Relaxed structures from a DFT study of a neutral Bi atom on As's site in clean GaAs(111)A-2×2

They can include metastable forms and reference structures, such as a clean host or a free molecule. Learned potentials proposed many of the starting structures, and made any amorphous part.

A slab (As59BiGa57H9), relaxed in r2SCAN+rVV10 with the first 33 atoms held:
126
Lattice="13.834 0 0 6.917 11.9806 0 0 0 27.5" pbc="T T F"
H 11.528 0 6
H 1.153 1.997 6
H 8.07 1.997 6
H 4.611 3.994 6
H 8.07 5.99 6
H 14.987 5.99 6
H 11.528 7.987 6
H 8.07 9.984 6
H 14.987 9.984 6
As 4.611 0 7.53
As 11.528 0 7.53
As 1.153 1.997 7.53
As 8.07 1.997 7.53
As 4.611 3.994 7.53
As 11.528 3.994 7.53
As 8.07 5.99 7.53
As 14.987 5.99 7.53
As 4.611 7.987 7.53
As 11.528 7.987 7.53
As 8.07 9.984 7.53
As 14.987 9.984 7.53
Ga 0 0 8.345
Ga 6.917 0 8.345
Ga 3.458 1.997 8.345
Ga 10.375 1.997 8.345
Ga 6.917 3.994 8.345
Ga 13.834 3.994 8.345
Ga 3.459 5.99 8.345
Ga 10.376 5.99 8.345
Ga 6.917 7.987 8.345
Ga 13.834 7.987 8.345
Ga 10.376 9.984 8.345
Ga 17.293 9.984 8.345
As 0 0.001 10.773
As 6.966 0.003 10.792
As 3.436 2.04 10.792
As 10.349 1.956 10.792
As 6.917 3.994 10.775
As 13.888 3.994 10.791
As 3.436 5.947 10.792
As 10.349 6.031 10.792
As 6.966 7.985 10.792
As 13.834 7.988 10.772
As 10.348 9.937 10.791
As 17.266 10.03 10.791
Ga 2.329 -0.001 11.567
Ga 5.755 1.98 11.579
Ga 12.67 2.018 11.567
Ga 9.242 3.993 11.579
Ga 5.754 6.007 11.579
Ga 12.67 5.97 11.567
Ga 16.163 7.987 11.567
Ga 5.752 9.964 11.567
Ga 12.669 10.004 11.567
Ga 9.22 0.004 11.702
Ga 2.31 3.993 11.702
Ga 9.22 7.983 11.702
As 2.308 0 14.021
As 5.765 2 14.039
As 12.68 2 14.021
As 9.219 3.994 14.039
As 5.766 5.988 14.038
As 12.68 5.988 14.021
As 16.142 7.988 14.021
As 5.762 9.982 14.021
As 12.679 9.986 14.021
As 9.219 0.007 14.117
As 2.312 3.994 14.117
As 9.219 7.982 14.117
Ga 4.612 0 14.862
Ga 11.541 0 14.853
Ga 1.147 1.986 14.853
Ga 8.062 2.011 14.891
Ga 4.627 3.993 14.891
Ga 11.528 3.994 14.862
Ga 8.062 5.977 14.891
Ga 14.981 6.002 14.853
Ga 4.612 7.986 14.862
Ga 11.541 7.987 14.853
Ga 8.063 9.995 14.853
Ga 14.98 9.973 14.853
As 11.529 0.002 17.291
As 1.155 1.995 17.291
As 8.066 2.003 17.34
As 4.619 3.994 17.34
As 11.532 3.993 17.313
As 8.066 5.984 17.34
As 14.988 5.992 17.291
As 11.529 7.985 17.292
As 18.444 7.99 17.313
As 8.068 9.983 17.292
As 14.985 9.984 17.291
As 11.527 11.977 17.314
Ga 0 0 18.092
Ga 13.834 7.987 18.093
Ga 3.449 1.997 18.168
Ga 10.381 1.986 18.168
Ga 6.918 3.993 18.194
Ga 13.852 3.993 18.151
Ga 10.381 5.999 18.169
Ga 17.282 5.99 18.169
Ga 6.923 7.996 18.168
Ga 10.367 9.968 18.151
Ga 17.284 9.998 18.151
Ga 13.84 11.971 18.169
As 13.832 0.006 20.591
As 14.167 3.997 20.633
As 13.83 7.992 20.592
As 10.206 9.698 20.633
As 17.126 10.272 20.632
As 10.309 1.729 20.658
As 3.259 2.187 20.658
Ga 12.65 2.156 20.683
Ga 12.653 5.839 20.685
As 17.088 5.803 20.659
As 10.311 6.258 20.658
Ga 16.283 8.041 20.686
As 7.181 8.07 20.659
Ga 19.479 9.886 20.685
Ga 12.559 10.09 20.683
Ga 9.368 11.93 20.685
As 14.099 11.904 20.659
Ga 5.572 1.664 20.771
Ga 9.607 3.993 20.771
Ga 5.566 6.333 20.77
Bi 6.913 4 20.98

A slab (As59BiGa57H9), relaxed in r2SCAN+rVV10 with the first 33 atoms held:
126
Lattice="13.834 0 0 6.917 11.9806 0 0 0 27.5" pbc="T T F"
H 11.528 0 6
H 1.153 1.997 6
H 8.07 1.997 6
H 4.611 3.994 6
H 8.07 5.99 6
H 14.987 5.99 6
H 11.528 7.987 6
H 8.07 9.984 6
H 14.987 9.984 6
As 4.611 0 7.53
As 11.528 0 7.53
As 1.153 1.997 7.53
As 8.07 1.997 7.53
As 4.611 3.994 7.53
As 11.528 3.994 7.53
As 8.07 5.99 7.53
As 14.987 5.99 7.53
As 4.611 7.987 7.53
As 11.528 7.987 7.53
As 8.07 9.984 7.53
As 14.987 9.984 7.53
Ga 0 0 8.345
Ga 6.917 0 8.345
Ga 3.458 1.997 8.345
Ga 10.375 1.997 8.345
Ga 6.917 3.994 8.345
Ga 13.834 3.994 8.345
Ga 3.459 5.99 8.345
Ga 10.376 5.99 8.345
Ga 6.917 7.987 8.345
Ga 13.834 7.987 8.345
Ga 10.376 9.984 8.345
Ga 17.293 9.984 8.345
As 6.969 0.001 10.792
As 13.833 0.002 10.774
As 3.434 2.041 10.791
As 10.35 1.954 10.792
As 6.918 3.994 10.774
As 13.884 3.993 10.792
As 3.433 5.948 10.791
As 10.35 6.033 10.792
As 6.967 7.989 10.791
As 13.832 7.985 10.775
As 10.35 9.941 10.791
As 17.267 10.029 10.792
Ga 2.327 0.001 11.569
Ga 5.754 1.977 11.571
Ga 12.669 2.017 11.574
Ga 9.246 3.993 11.574
Ga 5.754 6.009 11.569
Ga 12.668 5.967 11.575
Ga 16.161 7.988 11.569
Ga 5.752 9.966 11.571
Ga 12.671 10.003 11.569
Ga 9.223 0.001 11.704
Ga 2.306 3.993 11.699
Ga 9.223 7.987 11.699
As 2.305 0.002 14.024
As 5.764 1.996 14.027
As 12.679 1.999 14.032
As 9.225 3.993 14.032
As 5.765 5.991 14.023
As 12.676 5.982 14.033
As 16.14 7.989 14.024
As 12.682 9.986 14.024
As 19.596 9.984 14.027
As 9.224 0.003 14.121
As 2.305 3.995 14.113
As 9.223 7.988 14.113
Ga 4.609 -0.001 14.859
Ga 11.544 0.001 14.871
Ga 1.146 1.987 14.863
Ga 8.063 2.011 14.872
Ga 4.625 3.994 14.86
Ga 11.524 3.986 14.888
Ga 8.065 5.98 14.863
Ga 14.979 6.004 14.858
Ga 4.612 7.985 14.859
Ga 11.544 7.987 14.858
Ga 8.063 9.996 14.86
Ga 14.981 9.974 14.864
As 11.533 0.006 17.315
As 8.073 2.004 17.316
As 14.988 2.003 17.304
As 4.613 3.994 17.3
As 11.522 3.982 17.349
As 8.074 5.995 17.304
As 14.984 5.992 17.297
As 4.612 7.981 17.309
As 11.53 7.985 17.297
As 8.07 9.986 17.301
As 14.989 9.989 17.307
As 11.522 11.979 17.309
Ga 0.009 0.006 18.113
Ga 6.917 4.005 18.113
Ga 13.835 7.989 18.102
Ga 6.919 0.007 18.153
Ga 3.455 2.007 18.16
Ga 10.365 1.977 18.216
Ga 13.847 3.996 18.172
Ga 10.372 6.002 18.172
Ga 17.282 5.978 18.161
Ga 6.928 7.989 18.161
Ga 10.371 9.968 18.161
Ga 17.297 9.988 18.153
As 7.154 0.009 20.643
As 3.307 2.247 20.645
As 14.181 4.045 20.644
As 6.875 4.052 20.606
As 17.129 5.736 20.649
As 10.243 6.314 20.643
As 7.209 7.983 20.647
As 13.832 7.992 20.6
As 10.233 9.719 20.649
As 17.179 10.191 20.642
As 6.982 11.978 20.606
Ga 5.667 1.886 20.706
Ga 12.59 5.834 20.715
Ga 5.636 6.183 20.691
Ga 16.302 7.969 20.696
Ga 5.715 9.845 20.706
Ga 12.582 10.119 20.695
Ga 9.448 11.967 20.692
Ga 12.715 2.162 20.825
Ga 9.343 4.105 20.826
Bi 10.13 1.575 20.983

A slab (As59BiGa57H9), relaxed in r2SCAN+rVV10 with the first 33 atoms held:
126
Lattice="13.834 0 0 6.917 11.9806 0 0 0 27.5" pbc="T T F"
H 11.528 0 6
H 1.153 1.997 6
H 8.07 1.997 6
H 4.611 3.994 6
H 8.07 5.99 6
H 14.987 5.99 6
H 11.528 7.987 6
H 8.07 9.984 6
H 14.987 9.984 6
As 4.611 0 7.53
As 11.528 0 7.53
As 1.153 1.997 7.53
As 8.07 1.997 7.53
As 4.611 3.994 7.53
As 11.528 3.994 7.53
As 8.07 5.99 7.53
As 14.987 5.99 7.53
As 4.611 7.987 7.53
As 11.528 7.987 7.53
As 8.07 9.984 7.53
As 14.987 9.984 7.53
Ga 0 0 8.345
Ga 6.917 0 8.345
Ga 3.458 1.997 8.345
Ga 10.375 1.997 8.345
Ga 6.917 3.994 8.345
Ga 13.834 3.994 8.345
Ga 3.459 5.99 8.345
Ga 10.376 5.99 8.345
Ga 6.917 7.987 8.345
Ga 13.834 7.987 8.345
Ga 10.376 9.984 8.345
Ga 17.293 9.984 8.345
As -0.001 0 10.777
As 6.966 0.001 10.793
As 3.418 2.041 10.784
As 10.35 1.954 10.793
As 6.917 3.994 10.775
As 13.884 3.995 10.796
As 3.433 5.947 10.795
As 10.357 6.047 10.784
As 6.967 7.988 10.795
As 13.834 7.988 10.777
As 10.349 9.942 10.795
As 17.274 10.016 10.784
Ga 2.327 -0.001 11.579
Ga 5.733 1.978 11.553
Ga 12.67 2.017 11.576
Ga 9.255 4.011 11.553
Ga 5.753 6.009 11.576
Ga 12.671 5.972 11.579
Ga 16.161 7.986 11.578
Ga 5.755 9.965 11.578
Ga 12.67 10.003 11.576
Ga 16.139 3.995 11.708
Ga 9.221 7.988 11.708
Ga 16.149 11.964 11.682
As 2.311 0.001 14.037
As 5.732 1.996 14.002
As 12.687 1.998 14.036
As 9.239 4.021 14.002
As 5.761 5.997 14.037
As 12.678 5.986 14.037
As 16.138 7.993 14.037
As 12.677 9.98 14.036
As 19.594 9.987 14.037
As 2.31 3.995 14.125
As 9.219 7.984 14.125
As 16.152 11.96 14.091
Ga 8.061 2.012 14.702
Ga 11.544 0.009 14.883
Ga 1.153 1.986 14.88
Ga 4.63 4.001 14.887
Ga 11.533 3.985 14.884
Ga 8.054 5.978 14.887
Ga 14.98 6.003 14.869
Ga 11.537 7.982 14.881
Ga 18.442 7.992 14.88
Ga 8.062 9.996 14.869
Ga 14.971 9.974 14.883
Ga 11.533 11.972 14.884
As 1.161 1.998 17.323
Bi 8.074 1.989 17.346
As 4.575 4.022 17.336
As 11.572 4.011 17.345
As 8.063 6.036 17.336
As 14.988 5.99 17.308
As 11.523 7.981 17.323
As 18.44 7.996 17.332
As 14.982 9.94 17.332
As 8.069 9.983 17.307
As 11.491 11.952 17.345
As 18.486 11.963 17.332
Ga 13.826 7.955 18.126
Ga 6.95 11.972 18.125
Ga 3.459 2.004 18.193
Ga 13.878 4.004 18.187
Ga 6.832 4.142 18.235
Ga 10.369 5.994 18.193
Ga 17.264 6.008 18.186
Ga 6.916 8.02 18.186
Ga 10.345 9.951 18.187
Ga 17.286 9.996 18.195
Ga 10.553 1.988 18.289
Ga 13.754 11.823 18.289
As 0.006 0.006 20.623
As 13.826 7.985 20.623
As 3.317 2.239 20.675
As 6.901 4.021 20.732
As 14.145 4.01 20.672
Ga 12.597 5.831 20.729
As 17.139 5.752 20.671
As 10.236 6.233 20.675
As 7.201 8.001 20.672
Ga 16.309 7.994 20.73
As 10.206 9.723 20.672
Ga 19.508 9.841 20.729
As 17.145 10.239 20.678
Ga 9.403 11.974 20.729
Ga 5.678 1.843 20.757
As 10.276 1.754 20.764
Ga 12.626 2.166 20.781
Ga 9.398 3.992 20.758
Ga 5.661 6.169 20.77
Ga 12.562 10.116 20.781
As 14.093 11.945 20.764

A slab (As59BiGa57H9), relaxed in r2SCAN+rVV10 with the first 33 atoms held:
126
Lattice="13.834 0 0 6.917 11.9806 0 0 0 27.5" pbc="T T F"
H 11.528 0 6
H 1.153 1.997 6
H 8.07 1.997 6
H 4.611 3.994 6
H 8.07 5.99 6
H 14.987 5.99 6
H 11.528 7.987 6
H 8.07 9.984 6
H 14.987 9.984 6
As 4.611 0 7.53
As 11.528 0 7.53
As 1.153 1.997 7.53
As 8.07 1.997 7.53
As 4.611 3.994 7.53
As 11.528 3.994 7.53
As 8.07 5.99 7.53
As 14.987 5.99 7.53
As 4.611 7.987 7.53
As 11.528 7.987 7.53
As 8.07 9.984 7.53
As 14.987 9.984 7.53
Ga 0 0 8.345
Ga 6.917 0 8.345
Ga 3.458 1.997 8.345
Ga 10.375 1.997 8.345
Ga 6.917 3.994 8.345
Ga 13.834 3.994 8.345
Ga 3.459 5.99 8.345
Ga 10.376 5.99 8.345
Ga 6.917 7.987 8.345
Ga 13.834 7.987 8.345
Ga 10.376 9.984 8.345
Ga 17.293 9.984 8.345
As 6.967 0 10.796
As 3.433 2.04 10.796
As 10.35 1.954 10.793
As 6.904 3.994 10.766
As 13.884 3.994 10.793
As 3.433 5.947 10.796
As 10.35 6.034 10.793
As 6.967 7.988 10.796
As 13.84 7.999 10.767
As 10.35 9.941 10.796
As 17.268 10.027 10.796
As 6.923 11.97 10.767
Ga 2.328 0.001 11.579
Ga 5.753 1.977 11.579
Ga 12.679 2 11.554
Ga 9.226 3.993 11.554
Ga 5.753 6.011 11.578
Ga 12.679 5.987 11.554
Ga 16.162 7.986 11.579
Ga 5.752 9.965 11.579
Ga 12.669 10.004 11.578
Ga 9.223 0 11.706
Ga 2.305 3.993 11.706
Ga 9.223 7.986 11.705
As 2.303 0.006 14.038
As 5.77 1.996 14.037
As 12.694 1.974 14.002
As 9.196 3.994 14.002
As 5.77 5.991 14.037
As 12.694 6.013 14.002
As 16.137 7.982 14.038
As 12.677 9.98 14.037
As 19.594 9.989 14.038
As 2.312 3.994 14.124
As 9.219 7.993 14.123
As 16.136 11.975 14.123
Ga 11.529 3.994 14.709
Ga 4.612 0 14.866
Ga 11.532 0.003 14.886
Ga 8.071 2.001 14.886
Ga 14.982 1.995 14.886
Ga 4.631 3.993 14.879
Ga 8.071 5.986 14.886
Ga 14.982 5.992 14.886
Ga 4.612 7.986 14.865
Ga 11.532 7.984 14.886
Ga 8.06 10.001 14.879
Ga 14.977 9.966 14.878
As 4.612 0 17.314
As 1.193 1.983 17.337
As 8.039 1.969 17.337
As 4.621 3.993 17.32
As 8.039 6.018 17.337
As 15.026 6.003 17.337
As 4.611 7.986 17.313
As 11.521 8.028 17.337
As 8.065 9.992 17.321
As 14.982 9.975 17.32
As 18.437 11.939 17.337
Bi 11.528 3.993 17.362
Ga 13.832 0.004 18.135
Ga 6.923 3.993 18.135
Ga 13.831 7.982 18.135
Ga 3.488 1.993 18.179
Ga 3.487 5.992 18.179
Ga 6.9 8.01 18.179
Ga 10.364 10.009 18.179
Ga 17.282 9.956 18.178
Ga 13.818 11.957 18.179
Ga 10.282 1.832 18.308
Ga 14.022 3.993 18.308
Ga 10.282 6.153 18.308
As 13.829 0.009 20.631
As 6.919 3.998 20.631
As 13.829 7.988 20.631
Ga 2.48 0.005 20.724
Ga 5.679 1.845 20.724
As 3.321 2.246 20.663
As 3.318 5.744 20.664
Ga 5.676 6.149 20.723
As 7.201 7.996 20.664
Ga 16.314 7.985 20.724
As 10.225 9.743 20.664
Ga 19.507 9.836 20.723
Ga 12.587 10.138 20.723
As 17.146 10.227 20.663
As 14.117 11.978 20.664
As 10.218 1.733 20.802
Ga 12.586 2.161 20.769
Ga 9.403 3.995 20.77
As 14.141 3.997 20.803
Ga 12.589 5.834 20.77
As 10.221 6.258 20.802

A slab (As59BiGa57H9), relaxed in r2SCAN+rVV10 with the first 33 atoms held:
126
Lattice="13.834 0 0 6.917 11.9806 0 0 0 27.5" pbc="T T F"
H 11.528 0 6
H 1.153 1.997 6
H 8.07 1.997 6
H 4.611 3.994 6
H 8.07 5.99 6
H 14.987 5.99 6
H 11.528 7.987 6
H 8.07 9.984 6
H 14.987 9.984 6
As 4.611 0 7.53
As 11.528 0 7.53
As 1.153 1.997 7.53
As 8.07 1.997 7.53
As 4.611 3.994 7.53
As 11.528 3.994 7.53
As 8.07 5.99 7.53
As 14.987 5.99 7.53
As 4.611 7.987 7.53
As 11.528 7.987 7.53
As 8.07 9.984 7.53
As 14.987 9.984 7.53
Ga 0 0 8.345
Ga 6.917 0 8.345
Ga 3.458 1.997 8.345
Ga 10.375 1.997 8.345
Ga 6.917 3.994 8.345
Ga 13.834 3.994 8.345
Ga 3.459 5.99 8.345
Ga 10.376 5.99 8.345
Ga 6.917 7.987 8.345
Ga 13.834 7.987 8.345
Ga 10.376 9.984 8.345
Ga 17.293 9.984 8.345
As 0.003 0.001 10.779
As 10.366 1.929 10.776
As 3.436 2.039 10.798
As 6.898 3.994 10.761
As 13.891 3.994 10.797
As 3.435 5.948 10.798
As 10.366 6.058 10.776
As 6.965 7.993 10.797
As 13.837 7.987 10.779
As 10.35 9.94 10.798
As 17.267 10.028 10.798
As 13.882 11.976 10.797
Ga 9.251 3.993 11.424
Ga 2.33 0 11.583
Ga 5.755 1.969 11.585
Ga 12.68 2.02 11.585
Ga 5.755 6.018 11.585
Ga 12.681 5.968 11.585
Ga 16.164 7.987 11.584
Ga 12.668 9.998 11.584
Ga 19.586 9.97 11.585
Ga 2.313 3.993 11.714
Ga 9.216 7.991 11.716
Ga 16.133 11.976 11.716
As 2.308 0.001 14.044
As 5.721 1.968 14.049
As 12.727 1.976 14.048
As 5.721 6.02 14.048
As 12.727 6.012 14.048
As 16.142 7.987 14.044
As 12.677 9.978 14.044
As 19.594 9.99 14.045
As 2.314 3.994 14.132
Bi 9.227 3.994 14.067
As 9.22 8.039 14.136
As 16.137 11.93 14.136
Ga 11.541 0.003 14.894
Ga 1.178 1.979 14.893
Ga 4.629 3.993 14.894
Ga 15.012 6.008 14.893
Ga 11.541 7.984 14.894
Ga 18.426 8.011 14.893
Ga 14.97 9.941 14.892
Ga 8.053 10.026 14.892
Ga 11.509 11.956 14.893
Ga 7.973 1.854 14.959
Ga 11.711 3.993 14.958
Ga 7.973 6.133 14.958
As 1.16 2 17.34
As 4.61 3.993 17.335
As 14.994 5.987 17.34
As 4.617 7.994 17.349
As 11.53 7.989 17.336
As 8.066 9.987 17.339
As 14.983 9.98 17.338
As 11.534 11.973 17.349
As 18.447 11.978 17.336
As 8.054 1.966 17.384
As 11.571 3.993 17.392
As 8.055 6.021 17.383
Ga 0.003 0.005 18.143
Ga 6.912 3.993 18.141
Ga 13.837 7.982 18.143
Ga 3.461 1.997 18.198
Ga 10.378 1.984 18.199
Ga 3.46 5.989 18.199
Ga 10.378 6.002 18.199
Ga 6.919 8.01 18.247
Ga 10.367 9.976 18.2
Ga 17.285 9.99 18.199
Ga 13.836 11.956 18.247
Ga 13.877 3.993 18.251
As 13.828 0.008 20.642
As 6.912 3.998 20.643
As 13.828 7.987 20.642
Ga 2.478 -0.001 20.742
As 10.234 1.752 20.687
As 3.315 2.242 20.683
Ga 9.396 3.994 20.742
As 14.136 3.996 20.739
As 17.146 5.746 20.684
As 10.236 6.236 20.686
As 7.19 8.007 20.732
Ga 16.313 7.99 20.742
As 10.216 9.732 20.685
As 17.136 10.238 20.684
As 14.107 11.967 20.732
Ga 5.674 1.841 20.753
Ga 12.594 2.161 20.753
Ga 12.596 5.831 20.754
Ga 5.671 6.152 20.753
Ga 19.496 9.843 20.762
Ga 12.576 10.13 20.76

A slab (As59BiGa57H9), relaxed in r2SCAN+rVV10 with the first 33 atoms held:
126
Lattice="13.834 0 0 6.917 11.9806 0 0 0 27.5" pbc="T T F"
H 11.528 0 6
H 1.153 1.997 6
H 8.07 1.997 6
H 4.611 3.994 6
H 8.07 5.99 6
H 14.987 5.99 6
H 11.528 7.987 6
H 8.07 9.984 6
H 14.987 9.984 6
As 4.611 0 7.53
As 11.528 0 7.53
As 1.153 1.997 7.53
As 8.07 1.997 7.53
As 4.611 3.994 7.53
As 11.528 3.994 7.53
As 8.07 5.99 7.53
As 14.987 5.99 7.53
As 4.611 7.987 7.53
As 11.528 7.987 7.53
As 8.07 9.984 7.53
As 14.987 9.984 7.53
Ga 0 0 8.345
Ga 6.917 0 8.345
Ga 3.458 1.997 8.345
Ga 10.375 1.997 8.345
Ga 6.917 3.994 8.345
Ga 13.834 3.994 8.345
Ga 3.459 5.99 8.345
Ga 10.376 5.99 8.345
Ga 6.917 7.987 8.345
Ga 13.834 7.987 8.345
Ga 10.376 9.984 8.345
Ga 17.293 9.984 8.345
As 0.006 0.001 10.779
As 6.942 0.001 10.779
As 3.433 2.042 10.798
As 10.362 1.975 10.779
As 6.914 3.999 10.779
As 13.886 3.994 10.798
As 3.432 5.946 10.798
As 10.349 6.035 10.798
As 6.969 7.988 10.798
As 13.831 7.982 10.779
As 10.349 9.939 10.798
As 17.28 10.006 10.779
Ga 2.333 0 11.585
Ga 9.223 0 11.575
Ga 5.752 1.988 11.585
Ga 12.679 2.012 11.585
Ga 9.237 3.999 11.585
Ga 5.75 6.015 11.585
Ga 12.667 5.966 11.585
Ga 16.154 7.981 11.585
Ga 5.763 9.969 11.585
Ga 12.669 9.993 11.584
Ga 2.306 3.993 11.715
Ga 9.223 7.987 11.715
As 2.315 0 14.045
As 5.719 2.025 14.048
As 12.727 2.022 14.048
As 9.221 4.047 14.048
As 5.759 5.999 14.045
As 12.676 5.982 14.045
As 16.138 7.935 14.048
As 5.811 9.959 14.048
As 12.637 9.956 14.047
As 2.305 3.994 14.134
As 9.223 7.988 14.134
Bi 9.222 0.001 14.18
Ga 4.615 0 14.894
Ga 1.178 1.99 14.895
Ga 4.604 4.019 14.895
Ga 11.526 3.99 14.894
Ga 8.052 6.009 14.894
Ga 14.968 5.972 14.895
Ga 11.522 7.962 14.895
Ga 18.444 7.99 14.894
Ga 8.095 9.99 14.895
Ga 11.729 0 14.955
Ga 7.969 2.171 14.955
Ga 14.887 9.81 14.955
As 4.609 0 17.345
As 1.158 1.993 17.341
As 4.612 4 17.341
As 11.53 3.996 17.345
As 8.064 5.993 17.341
As 14.981 5.987 17.342
As 4.613 7.985 17.345
As 11.529 7.981 17.341
As 8.076 9.987 17.342
As 11.568 0 17.381
As 8.051 2.03 17.381
As 14.968 9.95 17.381
Ga 0.028 0 18.193
Ga 6.921 0 18.197
Ga 3.458 2.009 18.201
Ga 10.374 1.994 18.197
Ga 6.904 4.017 18.193
Ga 13.846 3.988 18.202
Ga 10.366 5.997 18.201
Ga 17.283 5.983 18.202
Ga 6.929 7.992 18.202
Ga 13.821 7.963 18.194
Ga 10.375 9.971 18.202
Ga 17.292 9.985 18.197
As 0.012 0.004 20.691
As 7.203 0.003 20.684
Ga 5.678 1.848 20.747
As 10.229 1.75 20.684
As 3.319 2.247 20.688
Ga 12.591 2.151 20.746
As 6.907 4.01 20.69
Ga 9.394 3.994 20.747
As 14.12 3.993 20.689
As 17.143 5.746 20.689
As 10.229 6.236 20.688
As 7.203 7.994 20.689
As 13.824 7.979 20.691
Ga 16.312 7.988 20.748
As 10.233 9.735 20.689
Ga 5.677 9.835 20.747
Ga 12.592 10.138 20.746
As 17.149 10.232 20.684
Ga 2.494 0.001 20.758
Ga 12.587 5.828 20.757
Ga 5.667 6.158 20.757
